orthorhombic ZnFe2S4 in Ama2
functional: r2SCAN
volume: 21 Å³ per atom

Ca3Sc2Si3O12 garnet
functional: GW (G₀W₀@r2SCAN)
computed band gap: 7.4 eV

monoclinic BP3O6N2 in C2
functional: r2SCAN+rVV10
energy of formation: -1.9 eV per atom

trigonal Bi3OS2I3 in P31m
functional: HSE06
computed band gap: 2.3 eV

orthorhombic NbMnSi in Pnma, (1 0 1) surface
functional: r2SCAN
surface energy: 2.6 J/m²

orthorhombic Mg2VSe4F in Pnnm
functional: r2SCAN+rVV10
volume: 25 Å³ per atom

cubic NbAl12 in Im-3
functional: r2SCAN
shear modulus: 27 GPa
Young's modulus: 74 GPa

cubic Ni3BiN in Pm-3m
functional: r2SCAN+rVV10
net moment: 0.0 μB per atom

Li2AgAsS4 in I-4
functional: r2SCAN
volume: 21 Å³ per atom

monoclinic CrRuO4 in P21/c
functional: r2SCAN
volume: 10 Å³ per atom

trigonal KCaCl3F18 in P3
functional: HSE06
computed least direct gap: 4.76 eV

hexagonal EuTiCr3As5 in P63mc
functional: r2SCAN
energy of formation: -0.7 eV per atom